r2SCAN+rVV10 run on 3R-NbSe2, dilute B at the Se position finished: heat of solution ΔH_sol at the solubility limit = 2.92 eV, volume change = 0.8 Å³ per solute atom
r2SCAN run on Co3Ga2Ge (Cmmm), dilute Fe solute (remark: it replaces Ge) finished: heat of solution ΔH_sol at the solubility limit = -0.35 eV, volume change = -1.1 Å³ per solute atom, magnetic moment m of the solute = 3.1 μB
r2SCAN run on ScGe2 (Cmcm), dilute Zn solute (remark: it replaces Ge) finished: heat of solution ΔH_sol at the solubility limit = 0.36 eV, volume change = -1.0 Å³ per solute atom
r2SCAN run on yttrium rhodium silicide (Y3Rh2Si3) (Cmcm), isolated Fe solute atom (remark: it replaces Rh) finished: heat of solution ΔH_sol at the solubility limit = 0.18 eV, volume change = -0.8 Å³ per solute atom, magnetic moment m of the solute = 2.5 μB